{"formula": "tetragonal Ta2O5", "sg": "I4/mmm, tetragonal", "xc": "DFT (PBE)", "E_form [eV per atom]": -2.74, "expt.": "Ta2O5 (β, orthorhombic): formation enthalpy = -2047.3 kJ/mol"}
{"formula": "trigonal ordered Sc0.5Ga0.25Al0.25N", "sg": "P3m1, trigonal", "case": "+0.8% biaxial strain in the (0001) plane", "xc": "DFT (PBEsol)", "lattice strain perpendicular to the (0001) planes [%]": -0.901}